DFT results

- In2GaPSb2 in Imm2: MACE-MPA-0 (machine-learned potential) formation enthalpy -0.14 eV/atom
- HfPt2Se6 in P-3m1, +1% uniaxial strain along [1-100], other dimensions held: PBE+D3(BJ) avg. NN distance r_NN 2.571 Å, shortest Hf–X distance (X in the first shell) 2.677 Å, first-shell Hf bond distance (max.) 2.684 Å